First-principles data

PET-OMAD-S (machine-learned potential) gives the neutral Cu interstitial in Ge2 Sc2 Te5 (P3̄m1) (supercell size: 36 atoms, reference: pure elements) (remark: doubtful: it includes the strain energy of another functional's geometry) a defect formation energy of 0.19 eV.
r2SCAN gives a neutral H interstitial in FeI2 (P-3m1) (27-atom cell, Fe-rich) (remark: doubtful: it includes the strain energy of another functional's geometry) a defect formation energy of 1.30 eV.
r2SCAN gives a neutral Pd vacancy in RhPd2 (P-3m1) (27-atom cell, Pd-rich) a defect formation energy of 1.26 eV.
PET-OMat-S (machine-learned potential) predicts that a neutral vacant Hg site (site 1 of 2) in Mg₂Cd₃Hg₃Se₈ (magnesium cadmium mercury selenide) (P222) (supercell size: 32 atoms, reference: pure elements) has a defect formation energy of 2.29 eV.
PBE+D3 predicts that a neutral As vacancy (next to 1 Al and 3 Ga) in CuPt-ordered GaAlAs2 (R3m) (28-atom cell, from the pure elements) (remark: doubtful: it includes the strain energy of another functional's geometry) has a defect formation energy of 3.62 eV.
PBE gives a neutral vacant W site in Nb1 S2 Se2 W1 (P6̄m2) (supercell size: 24 atoms, reference: pure elements) (remark: doubtful: it includes the strain energy of another functional's geometry) a defect formation energy of 5.79 eV.
LDA gives a neutral vacant Sr site in SrAlGe (strontium aluminum germanide) (P6̄m2) (supercell size: 24 atoms, reference: pure elements) (remark: doubtful: it includes the strain energy of another functional's geometry) a defect formation energy of 2.80 eV.
revTPSS predicts that a neutral native Sr interstitial in SrCu₂Sb₂ (strontium copper antimonide) (P4/nmm) (supercell size: 30 atoms, reference: pure elements) (remark: doubtful: it includes the strain energy of another functional's geometry) has a defect formation energy of 3.34 eV.
PBEsol gives a neutral In antisite on the Sb site (next to 3 Al and 1 In) in Al1 As1 In2 Sb2 (P3m1) (supercell size: 24 atoms, reference: pure elements) a defect formation energy of 1.67 eV.
rev-vdW-DF2 gives a neutral S antisite on the Se site (next to 1 Hf and 2 Pt) in Hf1 Pt1 S2 Se2 (Pm) (supercell size: 24 atoms, reference: pure elements) a defect formation energy of -0.33 eV.
PBE gives a neutral Te-on-Sb antisite in SrHfSb2Te2 (P4mm) (24-atom cell, from the pure elements) a defect formation energy of 0.04 eV.
SevenNet-l3i5 (machine-learned potential) predicts that the neutral Cu interstitial in Ge1 Si7 (P4̄3m) (supercell size: 32 atoms, chemical potential limit: Si-rich) has a defect formation energy of 1.19 eV.